Computed values

PBE0-D3(BJ)//ωB97X-D3(BJ) gives the gas-phase dissociative electron attachment e⁻ + Co(CO)2(NO)(NCMe) → Co(CO)2(NCMe) + NO⁻ (NCMe: acetonitrile) (remark: not checked against measurements) a thermochemical threshold energy at 0 K of 1.43 eV.
r2SCAN-D4/SMD//B3LYP-D4 gives the oxidation of SiH(GeH3)2-GeH3 (cluster model of SiGe) at the Si-Ge bond by CH₃CO₃H in the presence of HF in water (one-step oxidation mechanism, with 3 additional explicit waters, etchant as a preformed complex at 1 M) (remark: this method missed its lab check) a Gibbs energy of the reactant complex relative to the separated reactants (25 °C) of 21.2 kJ/mol, a Gibbs energy of the transition state relative to the separated reactants (Si-O forms, Ge-O forms, Si-Ge breaks, O-O breaks and 2 H transfers, 25 °C) of 78.7 kJ/mol and a Gibbs energy of the product complex relative to the separated reactants (25 °C) of -379.8 kJ/mol.
HSE06 at r2SCAN's lattice predicts that the aluminum–vacancy complex (AlZn–VTe) in zinc-blende ZnTe (charge +1, Cs symmetry, local vibrational mode: the highest of 4) (remark: the structure may be metastable in r2SCAN) has a harmonic wavenumber (64-site cell, one k-point) of 277 cm-1.
collision-limit rate theory on CCSD(T)//ωB97X-D3(BJ) predicts that the gas-phase ligand exchange TaH2Br3 + BH3 → TaH3Br2 + BH2Br (remark: not checked against measurements; no saddle was found, and the real rate may be far lower; the pair may be trapped as a complex) has a log10 of an upper bound on the rate constant in cm³ molecule⁻¹ s⁻¹ (100 °C, high-pressure limit) of -17.0, a log10 of an upper bound on the rate constant in cm³ molecule⁻¹ s⁻¹ (200 °C, high-pressure limit) of -15.0, a log10 of an upper bound on the rate constant in cm³ molecule⁻¹ s⁻¹ (300 °C, high-pressure limit) of -13.7 and a log10 of an upper bound on the rate constant in cm³ molecule⁻¹ s⁻¹ (400 °C, high-pressure limit) of -12.7.
ωB97M-V/C-PCM//B3LYP-D4 predicts that the breaking of the Si-N bond in a cluster model of SiCN, Si(CH3)3-NHSiH3, on reaction with H2PO4⁻ in the aqueous phase (explicit solvation by 3 extra waters, 1 molar etchant, direct channel, not via an adduct) (remark: this method missed its lab check; ωB97M-V's Si-N barriers are far below those from measured etch rates) has a Gibbs energy barrier at 25 °C (largest rise from the reactants or any minimum reached first) of 115.2 kJ/mol and a log10 of the Eyring rate per bond in s⁻¹ (25 °C, 1 mol/L of etchant) of -7.4.
DFT (r2SCAN) gives interstitial Au in zinc-blende InP [F-43m] (in the lowest form on its migration path) (remark: a rival form or path lies close; this method missed its lab check) a relaxation volume (charge +1, Fermi level at the valence band top) of 19.4 Å³ and a relaxation volume (charge +1, Fermi level at the conduction band bottom) of 33.1 Å³.
rev-vdW-DF2 predicts that the sublimation Ga2(NEt2)2(tBu)2Cl2(s) → Ga2(NEt2)2(tBu)2Cl2(g) (molecular crystal, sp. gr. P-1, Z(primitive) = 1) (remark: this method missed its lab check on differences between like compounds) has a change in zero-point energy on sublimation of -1.5 kJ/mol.
HSE06 on r2SCAN geometries predicts that an O atom (bonded to 1 In and 2 Ga; 3.57 Å from the defect) at an O vacancy holding one H (charge +1; as H on metal; the missing O was bonded to 1 In and 2 Ga; nearest metals Ga at 1.7 Å, In at 2.2 Å, Ga at 2.8 Å, Ga at 3.0 Å and Ga at 3.3 Å) in amorphous In-Ga oxide (In:Ga = 1:5) (remark: such values missed their lab check; a learned potential made the glass; includes a lasting rearrangement of the glass) has a quadrupole coupling C_Q of ¹⁷O of 5.80 MHz.